Computed values

Compound; Space group; Theory; Result
Rb4PbP2Se8; Ibam, orthorhombic; r2SCAN+rVV10 shifted to the HSE06 gap; "calculated energy difference ΔE (absorption onset minus band gap) 0.16 eV; photon energy at which the direct absorption coefficient reaches 10 μm⁻¹ 3.25 eV; 589 nm absorption coefficient due to k-conserving transitions 0.00 per μm; theoretical maximum power conversion efficiency of a 0.5 μm thick solar cell from direct absorption 6.8 %"
KRhTeO6; P312; r2SCAN shifted to the HSE06 gap; "calculated energy difference ΔE (absorption onset minus band gap) 0.08 eV; photon energy at which the direct absorption coefficient reaches 10 μm⁻¹ 1.83 eV; 589 nm absorption coefficient due to k-conserving transitions 2.7 per μm; theoretical maximum power conversion efficiency of a 0.5 μm thick solar cell from direct absorption 25.7 %"
BaAg2SiTe3Se; Cm, monoclinic; r2SCAN+rVV10 shifted to the HSE06 gap; "calculated energy difference ΔE (absorption onset minus band gap) 1.15 eV; photon energy at which the direct absorption coefficient reaches 10 μm⁻¹ 2.69 eV; 589 nm absorption coefficient due to k-conserving transitions 1.0 per μm; theoretical maximum power conversion efficiency of a 0.5 μm thick solar cell from direct absorption 10.2 %"
Pb2CuPuO8; C2/m, monoclinic; r2SCAN shifted to the HSE06 gap; "calculated energy difference ΔE (absorption onset minus band gap) 0.10 eV; photon energy at which the direct absorption coefficient reaches 10 μm⁻¹ 2.37 eV; 589 nm absorption coefficient due to k-conserving transitions 0.00 per μm; theoretical maximum power conversion efficiency of a 0.5 μm thick solar cell from direct absorption 17.5 %"
RaBiPtO6; P312, trigonal; r2SCAN shifted to the HSE06 gap; "calculated energy difference ΔE (absorption onset minus band gap) 0.15 eV; photon energy at which the direct absorption coefficient reaches 10 μm⁻¹ 1.40 eV; theoretical maximum power conversion efficiency of a 0.5 μm thick solar cell from direct absorption 28.7 %"
La3OsO7; Cmcm, orthorhombic; r2SCAN shifted to the HSE06 gap; "calculated energy difference ΔE (absorption onset minus band gap) 0.14 eV; photon energy at which the direct absorption coefficient reaches 10 μm⁻¹ 2.80 eV; 589 nm absorption coefficient due to k-conserving transitions 0.00 per μm; theoretical maximum power conversion efficiency of a 0.5 μm thick solar cell from direct absorption 9.5 %"
AgScSnTe3; Cmcm, orthorhombic; r2SCAN+rVV10 shifted to the HSE06 gap; "calculated energy difference ΔE (absorption onset minus band gap) 0.98 eV; photon energy at which the direct absorption coefficient reaches 10 μm⁻¹ 1.64 eV; 589 nm absorption coefficient due to k-conserving transitions 48 per μm; theoretical maximum power conversion efficiency of a 0.5 μm thick solar cell from direct absorption 5.9 %"
RbNaPb2As2; P3m1, trigonal; r2SCAN+rVV10 shifted to the HSE06 gap; "calculated energy difference ΔE (absorption onset minus band gap) 0.24 eV; photon energy at which the direct absorption coefficient reaches 10 μm⁻¹ 1.66 eV; 589 nm absorption coefficient due to k-conserving transitions 24 per μm; theoretical maximum power conversion efficiency of a 0.5 μm thick solar cell from direct absorption 13.6 %"
VOBr2; Immm, orthorhombic; r2SCAN+U+rVV10 shifted to the HSE06 gap; "calculated energy difference ΔE (absorption onset minus band gap) 0.02 eV; photon energy at which the direct absorption coefficient reaches 10 μm⁻¹ 1.63 eV; 589 nm absorption coefficient due to k-conserving transitions 23 per μm; theoretical maximum power conversion efficiency of a 0.5 μm thick solar cell from direct absorption 31.7 %"
IrV3O9; C2/c; r2SCAN+U shifted to the HSE06 gap; "calculated energy difference ΔE (absorption onset minus band gap) 0.11 eV; photon energy at which the direct absorption coefficient reaches 10 μm⁻¹ 1.97 eV; 589 nm absorption coefficient due to k-conserving transitions 8.6 per μm; theoretical maximum power conversion efficiency of a 0.5 μm thick solar cell from direct absorption 25.9 %"
Tl4Pu3TiS8; R-3m; r2SCAN+rVV10 shifted to the HSE06 gap; "calculated energy difference ΔE (absorption onset minus band gap) 0.13 eV; photon energy at which the direct absorption coefficient reaches 10 μm⁻¹ 2.11 eV; 589 nm absorption coefficient due to k-conserving transitions 8.7 per μm; theoretical maximum power conversion efficiency of a 0.5 μm thick solar cell from direct absorption 21.8 %"
Ba2GeTe4; Ama2, orthorhombic; r2SCAN+rVV10 shifted to the HSE06 gap; "calculated energy difference ΔE (absorption onset minus band gap) 0.79 eV; photon energy at which the direct absorption coefficient reaches 10 μm⁻¹ 2.39 eV; 589 nm absorption coefficient due to k-conserving transitions 0.97 per μm; theoretical maximum power conversion efficiency of a 0.5 μm thick solar cell from direct absorption 12.8 %"
Tl2BaCeCl8; Pmmm; r2SCAN+rVV10 shifted to the HSE06 gap; "calculated energy difference ΔE (absorption onset minus band gap) 0.04 eV; photon energy at which the direct absorption coefficient reaches 10 μm⁻¹ 1.32 eV; 589 nm absorption coefficient due to k-conserving transitions 6.7 per μm; theoretical maximum power conversion efficiency of a 0.5 μm thick solar cell from direct absorption 31.8 %"
Ag2P7; C2/m, monoclinic; r2SCAN shifted to the HSE06 gap; "calculated energy difference ΔE (absorption onset minus band gap) 0.29 eV; photon energy at which the direct absorption coefficient reaches 10 μm⁻¹ 2.17 eV; 589 nm absorption coefficient due to k-conserving transitions 7.0 per μm; theoretical maximum power conversion efficiency of a 0.5 μm thick solar cell from direct absorption 21.4 %"
CuAsBrCl6; P1, triclinic; r2SCAN+rVV10 shifted to the HSE06 gap; "calculated energy difference ΔE (absorption onset minus band gap) 0.11 eV; photon energy at which the direct absorption coefficient reaches 10 μm⁻¹ 2.36 eV; 589 nm absorption coefficient due to k-conserving transitions 0.00 per μm; theoretical maximum power conversion efficiency of a 0.5 μm thick solar cell from direct absorption 14.8 %"
Pu2OSeBr2; Pmc21, orthorhombic; r2SCAN+rVV10 shifted to the HSE06 gap; "calculated energy difference ΔE (absorption onset minus band gap) 0.03 eV; photon energy at which the direct absorption coefficient reaches 10 μm⁻¹ 2.10 eV; 589 nm absorption coefficient due to k-conserving transitions 10 per μm; theoretical maximum power conversion efficiency of a 0.5 μm thick solar cell from direct absorption 23.6 %"